{"formula": "the product complex of the gas-phase reaction CoCp(CO)2 + SiH(OSiH3)3 → CoH(CO)2 + Si(OSiH3)3(cyclo[CHCHCHCHCH])", "case": "singlet; second reactant: a molecular model of a hydride; surface modeled: silica", "xc": "ωB97M-V//ωB97X-D3(BJ)", "remark": "not checked against measurements", "ΔH(298 K) relative to separated reactants [kJ/mol]": 67.8}